{"compound": "homogeneous gas reaction SiH2Cl2 + GeH3 → SiH2Cl + GeH3Cl (abstraction route)", "method": "ωB97X-D3(BJ)", "newly formed Ge–Cl bond distance in product 2 [Å]": 2.15, "Ge–Cl Mayer bond order in the second product (new bond)": 1.01, "Hirshfeld (stockholder) charge on the second product's Ge atom [e]": 0.33}